GFN1-xTB (tight binding) run on β-Si₃N₄, P63 starting geometry finished: energy relative to the P31c structure = -37.51 meV/atom